Calculated properties

a mean-field microkinetic model on r2SCAN+rVV10//rev-vdW-DF2 (worse than guessing on published processes) run on three-step thermal ALD of rhodium on the Rh(111) surface with a RhCp(COD)–O3–H2 pulse sequence, doses: 10 Pa for 2 s then 100 Pa for 10 s then 100 Pa for 10 s, with 5 s purges, cod: 1,5-cyclooctadiene (remark: this model missed its lab check; the model has no sink for the precursor's carbon, so any that stays limits growth; the slab's lower magnetic state isn't used; no growth of Rh; that may be false, as this functional puts deposition too far uphill; not yet steady) finished: net Rh gain per ALD cycle at a substrate temperature of 100 °C = 0.0072 atoms/nm²